Calculated properties

formula; symmetry; system; method; remark; result
Si-O bond breaking by H3PO4 + H3O⁺ (aqueous, SiO_xN_y cluster model Si(NH2)3-OSiH3); -; associative route in 1 M pre-associated etchant with 3 extra explicit solvent waters; ωB97M-V/SMD//B3LYP-D4; this method missed its lab check; "electronic energy of INT3 (adduct) relative to the separated reactants -244.9 kJ mol⁻¹; electronic energy of the fourth transition state relative to the separated reactants (Si-O breaks and H transfer) -168.4 kJ/mol; electronic energy of the product complex relative to the isolated reactants -184.9 kJ mol⁻¹"
TiSi2; No. 70; vacancy-mediated migration of Ir, substitutional on the Ti site, paired with V_Ti, lattice parameters a < b < c; r2SCAN meta-GGA; -; "q_Bader(Ir) at the transition state -1.50 e; Ir magnetic moment at the saddle point 0 μB; V_rel (saddle point) 2.2 Å³; shortest Ir-Si interatomic distance at the saddle point 2.46 Å; shortest Ir-Ti interatomic distance at the saddle point 3.10 Å"
a-InGaZnO4 (cooling rate 3 K/ps); -; "In atom (with a share of the trapped electrons; neighbours O at 2.12, 2.22, 2.27 and 2.33 Å; nearest metal In at 2.86 Å; 1.78 Å from the defect) at an O vacancy holding one H (charge -1; as H on metal; the missing O was bonded to 2 In and 1 Zn; nearest metals In at 1.8 Å, In at 1.9 Å, Zn at 2.2 Å, Ga at 3.3 Å and Zn at 3.5 Å)"; HSE06 ΔSCF on r2SCAN geometries; "not checked against measurements; a learned potential made the glass; it may ionize in a larger cell; metals trap two of the electrons, and in HSE06 such forms are almost never as stable as charge +1; without the cell's charged background, about 0.2 eV higher per unit of positive charge"; In 3d BE shift vs. mean In BE of the defect-free film -0.66 eV
cleavage of N2O* into NO* and N* on the (111) face of rhodium predosed with 2.5 Me-amd per square nanometre; -; 1.57 nm² cell, Me-amd: N,N'-dimethylacetamidinate; RPBE//rev-vdW-DF2; -; "Ea,rev (from separately adsorbed products) 2.06 eV; TS energy vs. gas-phase reactant 0.56 eV"
amorphous SiO2 bearing 4.1 fluorine atoms per square nanometer; -; "C atom (bonded to 3 H and Al; one of 2 alike) of intact adsorbed AlMe2Cl, adsorbate coverage of 0.69 per nm²"; PBEsol ΔSCF on r2SCAN+rVV10 geometries; "its lab check passed, but had no case like this; one small patch, and a learned potential made the glass; the surface is metastable, as it has a lower form; at best metastable, as a reacted form is lower"; EB(C 1s) (adsorbate-free surface E_vac = 0, calibrated to one experimental line) 289.07 eV
In2O3 (amorphous); -; "O atom (bonded to 4 In; 3.89 Å from the defect) at interstitial H (charge -1; as H on metal; nearest metals In at 1.9 Å, In at 2.0 Å, In at 2.8 Å, In at 3.3 Å and In at 3.6 Å)"; r2SCAN meta-GGA; "not checked against measurements; a learned potential made the glass; usually not the lowest form at this charge; without the cell's charged background, about 0.2 eV higher per unit of positive charge; with the core hole its sign may differ"; "initial-state O 1s core-level binding energy shift relative to the O average in the defect-free film -0.14 eV; defect-induced initial-state shift in the O 1s binding energy of the same atom -0.16 eV"
amorphous gallium zinc oxide with an atomic Ga:Zn ratio of 1:2; -; O atom (neighbours Ga at 1.85 Å (which has 4 O), Zn at 1.97 Å (4 O), Zn at 2.02 Å (4 O), Zn at 2.12 Å (5 O)), no defects, quench #6, broadening = 1 eV, energy calibrated to expt. ZnO peak; r2SCAN with a full core hole; "not checked against measurements; a learned potential made the glass"; "O K-edge absorption cross section at the 1st of 3 peaks 0.97 Mb; O K-edge XAS peak cross-section (peak 2 of 3) 0.80 Mb; O K-edge NEXAFS cross section at the 3rd of 3 maxima 0.72 Mb"
monoclinic Ga2O3; -; Li_i-Ca_Ga associate, charge 0, on the Ga site with 6 O at 1.94 to 2.07 Å, atom: Ca with 6 O at 2.16 to 2.33 Å, part of the defect; PBEsol ΔSCF on r2SCAN geometries; such values missed their lab check, which had only other elements; Ca 2p core-level binding energy shift relative to substitutional Ca on the Ga site in charge state -1 0.46 eV
GaN; -; Mg_Ga-Li_Ga associate, charge -1, spin 1, about Cs symmetry, nucleus: Ga with 4 N at 1.92 to 1.96 Å, 5.13 Å from the atom with the most spin; DD-PBE0 on HSE06 geometries; the isotropic part lacks core polarization; "A_iso(⁶⁹Ga) -45.8 MHz; ⁶⁹Ga anisotropic hyperfine parameter b (A∥ = a + 2b) 1.22 MHz"
Y-substituted Al0.67Sc0.33N in the layered hexagonal phase, kept flat, with Y at 16.7% cation-site occupancy; -; film constrained in plane to the (0001) net of the wurtzite phase, equibiaxial strain -2%, alloy modeled by one Al24Sc16Y8N48 SQS; r2SCAN+rVV10; -; "ECN of Al 3.4; d_mean(Al), bond length 1.866 Å; ECN of Sc 4.3; d_mean(Sc), bond length 2.079 Å; ECN of Y 4.5; d_mean(Y), bond length 2.215 Å"
HfO2; No. 29; Ta_Hf-La_Hf associate, charge +1, spin 1/2, about C1 symmetry, nucleus: Ta with 7 O at 1.93 to 2.24 Å, part of the defect, 5.1 Å from the atom with the most spin; r2SCAN on HSE06 geometries; "transition-metal guests' couplings missed their lab check; a lower, rearranged state exists; the electron may be partly the host's own; the isotropic part lacks core polarization; in a test radical the isotropic part was over 25% off the all-electron value"; dipolar hyperfine coupling constant of ¹⁸¹Ta (T in A∥ = a_iso + 2T) 0.17 MHz
monoclinic ZrO2; No. 14; La_Zr-F_O associate, charge 0, on the O site with 3 Zr at 2.05 to 2.16 Å, atom: F with 2 Zr at 2.19 Å, 1 La at 2.46 Å and 6 O at 2.65 to 2.78 Å, part of the defect; r2SCAN ΔSCF; such values missed their lab check, which had only other elements; "F 1s core-level binding energy shift relative to substitutional F on the O site in charge state +1 -0.46 eV; initial-state component of the F 1s XPS chemical shift, referenced to fluorine substituting for oxygen in the +1 charge state -0.45 eV; final-state contribution to the F 1s core-level shift relative to F on the O site in charge state +1 -0.01 eV"
diamond-cubic Ge; Fd-3m; Fe on Ge's site, at the measured lattice, charge -2, spin 2, about D2d symmetry, nucleus: Ge with 1 Fe at 2.40 Å and 3 Ge at 2.44 to 2.45 Å, 2.4 Å from the atom with the most spin, mean of 4 alike; HSE06 hybrid DFT; -; "∫(ρ↑ − ρ↓) dV over the atom's Voronoi cell 0.004 electrons; net p-electron spin within the atom's projector augmented-wave sphere -0.024 electrons; d-orbital spin population in the atom's PAW sphere 0.006 electrons"
amorphous In-Zn oxide (In:Zn = 1:2); -; "O atom (bonded to 2 In and 2 Zn; to 1 In and 3 Zn without the defect; 1.57 Å from the defect) at an O vacancy (charge +2; the missing O was bonded to 2 In and 2 Zn; nearest metals Zn at 1.9 Å, In at 1.9 Å, Zn at 2.0 Å, In at 2.5 Å and Zn at 3.0 Å)"; r2SCAN meta-GGA; "such values missed their lab check; a learned potential made the glass"; "¹⁷O quadrupolar coupling constant C_Q -2.46 MHz; asymmetry ηQ of the quadrupole coupling tensor 0.80"
aqueous-phase scission of the silicon–oxygen bond in SiF3-OSiH3 (a molecular model for SiO2) by the F⁻ ion; -; with 4 extra explicit water molecules and 1 M etchant, via an associative route; r2SCAN-D4/SMD//B3LYP-D4; "this method missed its lab check; the change with temperature is unreliable"; log10 of the pseudo-first-order Eyring rate constant per bond in s⁻¹ at 80 °C and 1 mol/L etchant 8.3
gas-phase dissociation Ni(PH3)⁻ (in loosely held pieces) → Ni⁻ + PH3; -; -; ωB97M-V//ωB97X-D3(BJ); "not checked against measurements; unsure, as CCSD(T) disagrees; the double hybrid and the other functionals disagree"; dissociation energy (T = 0 K) 0.16 eV
Si; -; Co_i-In_Si associate, charge 0, spin 1, about C3v symmetry, nucleus: Si with 4 Si at 2.35 to 2.36 Å, 4.51 Å from the atom with the most spin, mean of 3 alike; PBEsol on HSE06 geometries; the isotropic part lacks core polarization; "isotropic hyperfine constant a(²⁹Si) -1.46 MHz; anisotropic ²⁹Si hyperfine constant b (A∥ = a + 2b) -0.53 MHz"
3R-MoS2; R3m; Ca on Mo's site; DD-RSH-CAM; -; "(0/−1) defect level above the top of the valence band 0.07 eV; (0/−1) defect level below the bottom of the conduction band 1.26 eV; (−1/−2) defect level above the top of the valence band 0.66 eV; (−1/−2) defect level below the bottom of the conduction band 0.66 eV"
reaction AlH(CH3)2* → AlH(CH3)* + CH3* on Al/Sc-terminated Al3Sc(111) precovered with 2.5 Me-amd per nm²; -; 2.03 nm² cell, Me-amd: N,N'-dimethylacetamidinate; RPBE//rev-vdW-DF2; this method puts whole depositions too far uphill; reaction energy relative to isolated adsorbed species, without coadsorbate interactions -0.72 eV
Pd adatom on Mo(211); -; -; transition-state theory on PBEsol with r2SCAN+rVV10's prefactor; the same calculation in r2SCAN+rVV10 missed its lab check on barriers; "rate constant k_hop(25 °C) per path, second easiest direction 6.4e-11 s⁻¹; rate constant k_hop(100 °C) per path, second easiest direction 2e-06 s⁻¹; rate constant k_hop(250 °C) per path, second easiest direction 0.27 s⁻¹; rate constant k_hop(400 °C) per path, second easiest direction 190 s⁻¹"
4H-SiC; No. 186; V_C-S_C associate, 4H polytype, charge +2, on the C site with 4 Si at 1.89 Å and the C site with 4 Si at 1.88 to 1.90 Å, atom: C with 4 Si at 1.88 to 1.94 Å, 3.0 Å from the defect; r2SCAN meta-GGA; -; "ground-state Bader charge of C -2.65 e; defect-induced change in the Bader charge on carbon 0.08 e"
non-crystalline In–Ga–Zn oxide with [In]:[Ga]:[Zn] = 1:1:4; -; "O atom (bonded to 4 Zn; 3.71 Å from the defect) at an O vacancy holding one H (charge +1; as H on metal; the missing O was bonded to 1 Ga and 2 Zn; nearest metals Ga at 1.8 Å, Zn at 2.1 Å, Zn at 2.8 Å, Zn at 3.2 Å and Zn at 3.3 Å)"; r2SCAN meta-GGA; "not checked against measurements; a learned potential made the glass; without the cell's charged background, about 0.2 eV higher per unit of positive charge; with the core hole its sign may differ"; "initial-state O 1s core-level binding energy shift relative to the O average in the defect-free film 0.27 eV; defect-induced initial-state shift in the O 1s binding energy of the same atom 0.06 eV"
amorphous gallium zinc oxide with an atomic Ga:Zn ratio of 2:1; -; "Ga atom (neighbours O at 1.85, 1.87, 1.91 and 2.20 Å; nearest metal Ga at 2.82 Å; 4.17 Å from the defect) at an O vacancy holding one H (charge 0; as H on metal; the missing O was bonded to 2 Ga and 1 Zn; nearest metals Ga at 1.6 Å, Zn at 1.8 Å, Ga at 3.0 Å, Zn at 3.3 Å and Ga at 3.4 Å)"; r2SCAN meta-GGA; "a learned potential made the glass; this form is never the stable one in HSE06"; "s contribution to the local spin moment in the PAW sphere 0.043 electrons; α minus β p-electron population in the atom's PAW sphere 0.049 electrons; d-orbital spin population in the atom's PAW sphere 0.013 electrons"
rutile-phase TiO2 containing 2 Y and 1 Mo in place of Ti atoms per 16 formula units; -; minimum-energy configuration among those tried, relaxed to σ = 0, SG P1, ideal rutile axes a ≤ b, one domain, 0 K, constant strain; DFT (PBEsol); "the same calculation in r2SCAN+rVV10 missed its lab check; the rutile cell is partly reconstructed; the rutile cell can't hold a distortion that may lower it; the cell is polar, so this may be a frozen ferroelectric's response; undoped rutile TiO2 comes out much too soft"; "minimum eigenvalue of the total (electronic + ionic) dielectric tensor 96.6; middle eigenvalue of ε_static 155; highest principal value of the static permittivity tensor 207"
Ge on Si's site near the interface of HfO2/SiO2 on Si(001); -; O-coordinated site (CN = 4) in a-HfO2, d = 0.2 Å from interface 2, the first SiO2/HfO2 junction; r2SCAN meta-GGA; "one site in one model; shallow levels aren't counted"; charge state stable for all Fermi levels in the Si band gap 0.00 e
antipolar orthorhombic (Pbca) HfO2 with Er on 6.25% of the cation sites and compensating vacancies on 1.56% of the O sites; -; clamped to the polar phase's (111) plane at -2% biaxial strain, in its own lowest orientation, one quasi-random Hf30Er2O63 cell; DFT (PBEsol); "not checked against measurements; 4f levels left out"; theoretical VBM–CBM gap (counting any defect levels) 3.85 eV
non-crystalline In–Ga–Zn oxide with [In]:[Ga]:[Zn] = 2:3:1; -; "Ga atom (bonded to 5 O; 3.56 Å from the defect) at an O vacancy holding two H (charge +2; as one H on metal and a hydroxyl; the missing O was bonded to 1 In, 2 Ga and 1 Zn; nearest metals Ga at 1.8 Å, Ga at 2.3 Å, In at 2.4 Å, Zn at 2.8 Å and Ga at 3.4 Å)"; r2SCAN meta-GGA; "not checked against measurements; a learned potential made the glass; without the cell's charged background, about 0.2 eV higher per unit of positive charge; with the core hole its sign may differ"; "initial-state Ga 1s core-level binding energy shift relative to the Ga average in the defect-free film -0.08 eV; defect-induced initial-state shift in the Ga 1s binding energy of the same atom 0.08 eV"
B hopping along the Ir/TiN coincidence interface (Ir(111) ∥ TiN(111), N-terminated); -; periodic interface cell with 16:13 surface cells, 13.9° between the lattices, TiN strain 0.8% × 0.8%; RPBE; "the same calculation in r2SCAN missed its lab check; an idealized interface"; "boron interstitial migration energy in the [-101] direction 1.14 eV; boron interstitial migration energy in the [1-21] direction 1.14 eV"
GaP; -; Cd_Ga-Cd_Ga associate, most stable geometry for each charge state; r2SCAN meta-GGA; "the pair may not be bound; not checked against measurements"; "relaxation volume at charge -2, Fermi level at the top of the valence band 18.4 Å³; relaxation volume in charge state -2 with the Fermi level at the conduction band minimum 24.5 Å³; minimum dE_f/dε over defect orientations for biaxial tensile strain in the (001) plane, q = -2, EF at the VBM -121 meV/%; biaxial strain coefficient of the defect formation energy ((001) plane, tensile positive), highest value over all orientations, charge state -2, Fermi energy at the valence-band edge -104 meV/%; strain derivative of the defect formation energy for uniaxial stress along [110] (tensile strain positive), charge state -2, EF at the VBM, minimum over defect orientations -60 meV/%; max. dE_f/dε over orientations (uniaxial stress ∥ [110], tensile ε > 0, q = -2, EF = E_VBM) -47 meV/%"
sinoite (Si2N2O); -; Ni_Si defect, charge +1, spin 5/2, about C1 symmetry, nucleus: Si with 1 O at 1.61 Å and 3 N at 1.71 to 1.76 Å, 3.12 Å from the atom with the most spin; r2SCAN on HSE06 geometries; the isotropic part lacks core polarization; "isotropic hyperfine constant a(²⁹Si) 4.02 MHz; anisotropic ²⁹Si hyperfine constant b (A∥ = a + 2b) -0.35 MHz"
product complex of the gas-phase ligand exchange Mo((CH3)3CN)2(N(CH3)2)2 + AlH3 → MoH((CH3)3CN)2(N(CH3)2) + AlH2(N(CH3)2); -; singlet state; PBE0-D3(BJ)//ωB97X-D3(BJ); not checked against measurements; enthalpy change from the free reactants at 298 K -208.3 kJ mol⁻¹
alpha-quartz GeO2; -; H_i-N_O associate, charge +1, C1 symmetry, local vibrational mode: the 2nd highest of 3, a bend or wag of H across its bond to N; r2SCAN meta-GGA; -; "harmonic frequency 1152 cm-1; ν̃_harm (¹⁴N → ¹⁵N at the defect's N) 1147 cm-1"